First-principles data

| Formula | Space group | Functional | net spin moment [Bohr magnetons per atom] |
|---|---|---|---|
| monoclinic Sc6Se2S3 | No. 12 | DFT-r2SCAN | 0.00 |